First-principles data

HSE06 ΔSCF predicts that a Ga atom (bonded to 3 O at 1.86 to 1.89 Å and 1 N at 1.93 Å; bonded to the added N; 0.4 Å into the amorphous InGaZn4O7 from the interface) at an O vacancy with added N (charge +1; 0.2 Å into the amorphous HfO2 from the interface) in a stack of amorphous HfO2 on amorphous InGaZn4O7 (remark: atoms' shifts narrowly missed their lab check; one small model of the interface) has a Ga 2p binding energy shift relative to the average inside the defect-free amorphous InGaZn4O7 of -0.26 eV.
HSE06 ΔSCF on r2SCAN geometries gives a Ga atom (neighbours O at 1.82, 1.84, 1.85 and 1.91 Å; nearest metal Ga at 3.02 Å) in amorphous In-Ga-Zn-O (In:Ga:Zn = 1:3:6) (defect-free, melt-quenched sample 8) (remark: not checked against measurements; a learned potential made the glass) a ΔBE(Ga 2p) relative to the Ga mean in the defect-free film of 0.01 eV.